Computed values

- NaNbO3 [No. 160]: r²SCAN direction-averaged optical dielectric constant 4.738, directionally averaged long-wavelength refractive index 2.177, birefringence (ne − no) -0.092